r2SCAN meta-GGA predicts that PdPt (space group P63/mmc) has a formation energy of -0.02 eV per atom.

vdW-DF-cx predicts that BrK3O (space group #194) has a formation energy of -1.37 eV per atom.

r2SCAN meta-GGA gives lead molybdenum oxide (space group #31) a formation energy of -1.91 eV per atom. Experiment gives PbMoO4 (wulfenite, I41/a) a formation enthalpy of -1051.9 kJ/mol (298.15 K).

DFT (PBEsol) predicts that N2ScTi (space group #141) has a formation energy of -1.99 eV per atom.

r2SCAN meta-GGA gives Cs2F4MoO2 (space group #44) a formation energy of -2.80 eV per atom.

r2SCAN meta-GGA gives Al3Ba4N6Na (space group #229) a formation energy of -0.57 eV per atom.

r2SCAN+rVV10 predicts that Bi4Na3Nd (space group #123) has a formation energy of -0.56 eV per atom.

r2SCAN+rVV10 gives BeCu2I4 (space group #121) a formation energy of -0.37 eV per atom.

DFT (PBEsol) predicts that Ga2Mg (space group #74) has a formation energy of -0.13 eV per atom. In experiments on Ga2Mg (phase not stated), the formation enthalpy is -27.72 kJ/mol, or -0.09575 eV/atom (derived from measured fusion and liquid mixing enthalpies, fusion and mixing calorimetry).

r2SCAN meta-GGA gives AlZn5 (space group #194) a formation energy of 0.03 eV per atom.

r2SCAN+rVV10 gives Cd4MoS2 (space group #156) a formation energy of -0.37 eV per atom.

DFT (PBEsol) gives Ca7GeNi (space group #187) a formation energy of -0.19 eV per atom.

r2SCAN meta-GGA predicts that ZrBeB4 (space group Cmmm) has a formation energy of -0.52 eV per atom.

r2SCAN meta-GGA gives trisodium hexafluoroaluminate (space group #14) a formation energy of -3.40 eV per atom. Experiment gives Na3AlF6 (P21/c) a formation enthalpy of -3307.6 kJ/mol, or -3.4281 eV/atom (cryolite, 298 K).

r2SCAN meta-GGA gives LiAuAs2I8 (space group P2) a formation energy of -0.34 eV per atom.

r2SCAN+rVV10 predicts that O11Ta5 (space group #115) has a formation energy of -2.93 eV per atom.